Calculated properties

* monoclinic GaCuV₂(010) surface in P2₁/m, 9.4 Å thin film: r2SCAN surface energy σ 2.11 J/m2
* WPt5Zn4 in P4/mmm, (101) surface, 11.0 Å film: HSE06 (remark: doubtful: it includes the strain energy of another functional's geometry) surface energy σ 2.05 J/m2
* rhombohedral ordered Mg₀.₅Cd₀.₂₅Zn₀.₂₅Te(112̄0) surface in R3m, 11.2 Å thin film: HSE06 surface energy σ 0.28 J/m2
* tetragonal Rb₂CrCl₄ (dirubidium tetrachlorochromate) in I4/mmm, (100) surface, 5.0 Å thin film: HSE12s (remark: doubtful: it includes the strain energy of another functional's geometry) surface energy σ 0.12 J/m2
* hexagonal Ni₅Cr(101̄0) surface in P6̄2m, 3.7 Å thin film: r2SCAN (remark: doubtful) surface energy σ 2.47 J/m2
* UCrO4 in P21/c, (001) surface, 5.3 Å film: MACE-MPA-0 (machine-learned potential) surface energy σ 0.72 J/m2
* trigonal Ag₃Rh₂Mg₄(0001) surface in P3̄m1, 8.4 Å thin film: LDA (remark: doubtful: it includes the strain energy of another functional's geometry) surface energy σ 1.56 J/m2
* orthorhombic KHS (potassium bisulfide) in Cmcm, (100) surface, 7.0 Å thin film: SevenNet-l3i5 (machine-learned potential) surface energy σ 0.16 J/m2